Calculated properties

MnCuRbBr6 in C2, #5 was studied in r2SCAN+U+rVV10, where its effective mass of holes in the b direction equals 9.1 mₑ, its mh* at 11° from [101] equals 12 mₑ and its mh* at 13° from [10−1] equals 36 mₑ.
Within r2SCAN+U+rVV10, TiLi2NaBr6 in P1, #1 is found to have a principal component of the electric field gradient at the sodium site of -0.09 ×10²¹ V/m², an asymmetry parameter η of the Na EFG tensor of 0.57, an absolute value of the nuclear quadrupole coupling constant of sodium of 0.227 MHz, a highest NQR transition frequency for Na of 0.120 MHz, a principal component of the electric field gradient at the titanium site of 8.64 ×10²¹ V/m² and an asymmetry parameter η of the Ti EFG tensor of 0.08.
Mn2CuO6 in P-31m, #162 was studied in r2SCAN+U, where its λ_dip (reflectance) equals 460 nm and its dip reflectance equals 28 %.
Within r²SCAN, Pt3Sc2 in Fdd2, #43 is found to have an absorptive part of the interband relative permittivity at 0.5 eV of 57, an absorptive part of the interband relative permittivity at 0.75 eV of 34, an absorptive part of the interband relative permittivity at 1 eV of 39, an absorptive part of the interband relative permittivity at 1.25 eV of 32, an absorptive part of the interband relative permittivity at 1.5 eV of 31 and an absorptive part of the interband relative permittivity at 2 eV of 25.
PdRh2Ni in P4/mmm, #123 was studied in r²SCAN, where its mean Bader atomic volume of nickel equals 10.5 Å3, its mean Bader atomic volume of rhodium equals 14.6 Å3 and its mean Bader atomic volume of palladium equals 14.4 Å3.
Within r²SCAN, Cd4SiS6 in Cc, #9 is found to have an electron band mass of 0.23 mₑ.
Ca2CuP in P21/m was studied in r²SCAN, where its shortest Cu–P distance equals 2.51 Å and its shortest Ca–Cu distance equals 2.93 Å.
Within r2SCAN+rVV10, NdK3As2S8 in C2/c, #15 is found to have a ΔE(VB1–VB2) of 0.16 eV.
SrBa4O5 in I4/m, #87 was studied in r²SCAN, where its ∂Eg/∂p equals -39.1 meV/GPa, its calculated band gap volume deformation potential equals 3.03 eV, its calculated dE_g^dir/d ln V equals 3.03 eV and its bulk modulus equals 77.6 GPa.
MoZnF6 in C2/m, #12 was studied in HSE06, where its calculated minimum direct band gap equals 2.30 eV.
Within r²SCAN, Zn2SrF6 in P-31m, #162 is found to have an electron band mass of 0.54 mₑ.
Within r2SCAN+rVV10, Pu2AgS4 in Fd-3m, #227 is found to have a Pu-projected spin moment magnitude from a calculation with spin-orbit coupling of 4.18 μB and a total spin magnetization with SOC of 8.69 μB per formula unit.